We ran r2SCAN with HSE06 band edges on titanium in an interstitial position (Ti_i) in cubic BN (space group #216) (remark: a lower state may be missing) and found that its maximum stable charge state, q_max is 4 e and its lowest charge state that is stable is -1 e.

We ran HSE on Fe on Ti's site in anatase TiO2 (space group I41/amd) (remark: a charge may not be stable; this method missed its lab check) and found that its maximum stable charge state, q_max is 2 e and its lowest charge state that is stable is -2 e.